Calculations on VNi7 (space group No. 139) with SevenNet-l3i5 (machine-learned potential) yield a compression modulus of 206 GPa.